1. Cmcm NiB(110) grown on Pnma Sb2Se3(100): r²SCAN+rVV10 interfacial dipole energy 0.42 eV
2. BaAuZnGe2 in I-4m2: r2SCAN absolute value of eQV_zz/h at the gold nucleus 99.4 MHz, position of the highest-frequency peak in the gold NQR spectrum 49.7 MHz
3. Ba2MnPt4Sn3 in P-4m2: r2SCAN electric field gradient asymmetry η at the barium nucleus 0.17
4. Al2InAg3Se6 in I-4: HSE06 + SOC S_a (undoped, 900 K) -812 μV K⁻¹, thermopower S (undoped, c direction, 900 K) -841 μV K⁻¹
5. IrY6Br10 in P-1: r²SCAN+rVV10 principal component of the electric field gradient at the iridium site 50.8 ×10²¹ V/m², electric field gradient asymmetry η at the iridium nucleus 0.08, absolute value of eQV_zz/h at the iridium nucleus 1003 MHz, position of the highest-frequency peak in the iridium NQR spectrum 502 MHz
6. AgCeSb2 in P4/nmm: r²SCAN+rVV10 real permittivity ε′ at 633 nm 5.9
7. TiZr4HfSc2 in P4/mmm: r2SCAN asymptotic Curie temperature -271 K
8. rhombohedral LaAlO3 in R-3c, La on Al's site, in the growth that favours it most: r²SCAN with HSE06 band edges formation energy E_f of the defect with charge +2 for a Fermi level at the top of the valence band 3.59 eV, formation energy E_f of the defect with charge 0 for a Fermi level at the top of the valence band 5.56 eV
9. EuNi6S8 in R-3: HSE06 calculated band gap 0.3 eV
10. Os4CeB4 in P4_2/n, 189Os Mössbauer spectrum: r2SCAN Os isomer shift relative to a ¹⁸⁹Ir source -0.19 mm/s, Os quadrupole interaction eQV_zz 12.70 mm/s, principal component of the electric field gradient at the osmium site 17.8 ×10²¹ V/m², electric field gradient asymmetry η at the osmium nucleus 0.70
11. PtV3C in R-3m: r2SCAN (ρλ)_max (worst transport axis) 28.7 ×10⁻¹⁶ Ω m²
12. C9H8N3O5SV in P21/m: r²SCAN+rVV10 shifted to the HSE06 gap α_direct at λ = 589 nm 32 per μm
13. body-centered cubic rubidium: AM05 bulk modulus B_0 3 GPa; vs experimental value: bulk modulus 2.66 GPa (298 K, isothermal)
14. HgAg4Cl8 in P-1: r²SCAN+rVV10 principal component of the electric field gradient at the mercury site -38.7 ×10²¹ V/m², electric field gradient asymmetry η at the mercury nucleus 0.03, absolute value of eQV_zz/h at the mercury nucleus 363 MHz, position of the highest-frequency peak in the mercury NQR spectrum 181 MHz
15. 1T-platinum disulfide, fluorine at the sulfur position (F_S): HSE06 E(0/+1) - E_VBM 0.47 eV, E_CBM - E(0/+1) 0.75 eV, E(-1/0) - E_VBM 0.95 eV, E_CBM - E(-1/0) 0.27 eV
16. Sn2IrLa4 in C2/m: r2SCAN principal component of the electric field gradient at the iridium site 46.1 ×10²¹ V/m², electric field gradient asymmetry η at the iridium nucleus 0.22, absolute value of eQV_zz/h at the iridium nucleus 910 MHz, position of the highest-frequency peak in the iridium NQR spectrum 459 MHz
17. AgPt9Rh2 in P4/mmm: r²SCAN + SOC magnetocrystalline anisotropy K 0.57 MJ/m³, E_MAE 0.32 meV per magnetic atom
18. CoSc3 in Cmcm: r2SCAN average Bader charge of Co -2.79 e
19. TiIrPd in Cmcm, 193Ir Mössbauer spectrum: r2SCAN quadrupolar splitting for Ir -2.68 mm/s, principal component of the electric field gradient at the iridium site -16.5 ×10²¹ V/m², electric field gradient asymmetry η at the iridium nucleus 0.58
20. anatase TiO2 in I41/amd, Ta on Ti's site: r²SCAN with HSE06 band edges (remark: further charges may be stable) E(0/+1) - E_VBM 3.63 eV
21. Ga2Sr2Ba in Cmc2_1: r²SCAN+rVV10 (ρλ)_max (worst transport axis) 268 ×10⁻¹⁶ Ω m²
22. Fm-3m Pb(110) grown on Ia-3d Y3Al5O12(110): r²SCAN+rVV10 (remark: this method failed a lab check: work of separation) separation work 0.76 J/m2
23. Cu2CaSrGe2 in P-3m1: r2SCAN daylight transmittance of a 10 nm film 32 %
24. IrSrBa4 in C2/c: r2SCAN principal component of the electric field gradient at the strontium site -0.81 ×10²¹ V/m², electric field gradient asymmetry η at the strontium nucleus 0.48, absolute value of eQV_zz/h at the strontium nucleus 5.98 MHz, position of the highest-frequency peak in the strontium NQR spectrum 0.978 MHz, principal component of the electric field gradient at the iridium site 7.55 ×10²¹ V/m², electric field gradient asymmetry η at the iridium nucleus 0.64